optB86b-vdW on r2SCAN geometries predicts that Sn migration by the vacancy mechanism in MoP in P-6m2 (on Mo's site, paired with a vacancy of Mo) (remark: the same calculation in r2SCAN missed its lab check; a structure wasn't relaxed in its final electronic state; an upper bound) has an extrinsic diffusion activation energy (fixed vacancy concentration) of 3.22 eV.